First-principles data

1. Ca3P2 [P-3m1]: DFT (r2SCAN) formation energy -1.32 eV per atom [experiment: Ca3P2 (phase not stated): formation enthalpy -506.3 kJ/mol (298 K)]
2. NaCdP [Pnma, no. 62]: optB86b-vdW formation energy -0.36 eV per atom
3. LiFe2Al3 [Pmmm, no. 47]: DFT (r2SCAN) formation energy -0.18 eV per atom
4. KF2 [I4/mmm, no. 139]: r²SCAN+rVV10 formation energy -2.06 eV per atom
5. NbOCl3·H2O [P2_1, no. 4]: DFT (r2SCAN) formation energy -1.61 eV per atom
6. Ta3Nb3BeSn2 [P-62m, no. 189]: DFT (r2SCAN) formation energy -0.17 eV per atom
7. Mg2Cd2Nb2O9 [P-3c1, no. 165]: r²SCAN+rVV10 formation energy -2.53 eV per atom
8. SnVS2 [P-6m2, no. 187]: r²SCAN+rVV10 formation energy -0.87 eV per atom